DFT results

formula; space group; method; remark; formation enthalpy [eV per atom]
monoclinic AlSc₂Y₂N₅; Cm; PBEsol; -; -1.69
triclinic Ga₂In₂N₃Sb; P1; SCAN; doubtful: it includes the strain energy of another functional's geometry; 0.02
tetragonal Mn₃S₂Se; I4̄m2; PBE; "not the ground state; doubtful"; -0.45
orthorhombic PtTiSi₂; Pmma; LDA; -; -0.66